First-principles data

Ba2OClF in P3m1 was studied in r2SCAN+rVV10, where its distance to the next valence band equals 0.10 eV.
Zn3BeTe4 in P-43m was studied in r2SCAN+rVV10, where its distance to the next valence band equals 0.00 eV.
CsBeAuS2 in Cmme was studied in r2SCAN+rVV10, where its distance to the next valence band equals 1.68 eV.
Within DFT-r2SCAN, Ca4SiP4 in P-43n is found to have a distance to the next valence band of 0.00 eV.